DFT results

yttrium(III) telluride (Y2Te3) (space group Fddd, #70)
functional: HSEsol
calculated band gap: 1.07 eV

PbGa2Te4 (space group I422)
functional: HSE06
calculated band gap: 1.42 eV

YCrAc2O6 (space group P2_1/c, #14)
functional: r2SCAN+U
calculated band gap: 3.52 eV

LiYF4 (space group I41/a)
functional: HSE06
calculated band gap: 10.29 eV
observed: band gap = 10.3 eV (scheelite, single crystal)

Ni2BO4 (space group Fd-3m)
functional: r²SCAN
calculated band gap: 0.00 eV

SrCaAuIn7 (space group P4mm, #99)
functional: r²SCAN
calculated band gap: 0.00 eV

Li4VO2F3 (space group C2/m, #12)
functional: r2SCAN+U
calculated band gap: 1.29 eV

CoF3 (space group I41/amd)
functional: r2SCAN+U
calculated band gap: 1.99 eV

CsDyS2 (space group P63/mmc)
functional: HSE06
remark: 4f levels left out
calculated band gap: 2.98 eV

BeGaAsTe (space group Pmn21)
functional: HSE06
calculated band gap: 2.19 eV

LiHoO2 (space group I4_1/amd, #141)
functional: HSE06
remark: 4f levels left out
calculated band gap: 5.86 eV

Tl2HgO2 (space group C2/m, #12)
functional: an optimally tuned hybrid with spin-orbit coupling
calculated band gap: 1.77 eV